Simulation summary

r²SCAN molecular dynamics run on pristine Mo(110), one impact of a neutral 25 eV Kr atom, 0 K slab, normal-incidence trajectory whose line lies 0.87 Å from one Mo at the top and 0.84 Å from another Mo 2.1 Å under the top (remark: one trajectory, not a mean) finished: final kinetic energy of the scattered Kr atom = 3.03 eV, kinetic energy of reflected krypton normalised to its impact energy (E/E0) = 12.1 %, θf (scattered Kr, from normal) = 16 degrees, scattering angle θ of reflected krypton (from the direction of incidence) = 164 degrees